Computed values

With DFT-LDA, we obtain for Ag4C2SO5 (Pm) (remark: doubtful: it includes the strain energy of another functional's geometry) an alloy formation enthalpy from the P21/m parent compounds Ag2CO3 and Ag2CS3 of 9.569 meV per atom.